| compound | case | method | remark | E_ads (negative for stable adsorption) [eV] |
|---|---|---|---|---|
| AlEt3 adsorbed on amorphous SiO2 with 4.1 OH per nm² | undissociated, 0.69 molecules/nm² | RPBE-D3//r2SCAN+rVV10 | the same calculation in r2SCAN+rVV10 missed its lab check; one small patch, and a learned potential made the glass; counts from the monomer, though the vapour can be largely dimers; the surface is metastable, as it has a lower form; at best metastable, as a reacted form is lower in r2SCAN+rVV10 | -0.93 |